Compound & Symmetry & Functional & Remark & Result \\
\hline
cubic CaTiO3 & Pm-3m & r²SCAN & no self-trapped carrier was found & electron self-trapping energy 0.00 eV; self-trapping energy of an electron on a metal or metalloid 0.00 eV \\
Ba$_{2}$SrTeO$_{6}$ & R$\bar{3}$ & r²SCAN & - & electron self-trapping energy 0.79 eV; depth of the self-trapped electron's level 2.34 eV; self-trapping energy of an electron on a metal or metalloid 0.79 eV \\